Computed values

the reaction MoO2Cl2* → MoOCl2* + O* on Si-terminated tetragonal MoSi2(112) precovered with 6.5 CH3 per nm², 1.24 nm² cell; rev-vdW-DF2 (remark: this method missed its lab check on clean surfaces' barriers; the surface itself rearranges; the layer rearranges into a higher form than its reference, and a lower one may exist; it may split as it lands; the layer has a lower arrangement that the search missed; may include a further rebuilding of the surface); transition-state energy relative to the adsorbed reactant: 0.56 eV